DFT results

r2SCAN+rVV10 run on GexMg1−xSe (x = 0.625) [Pnma], random mixed crystal (remark: The semilocal gap was 0.12 eV narrower at other k-points than at the end members' valleys, so the gap is too wide by about that) finished: formation energy = -0.63 eV per atom
hybrid DFT (HSE06) run on orthorhombic CaTaO2N (calcium tantalum oxynitride) [Pmc2_1], (100) surface, outermost layer half a plane of CaO, subsurface O, from the bulk band edges finished: ionization potential = 5.03 eV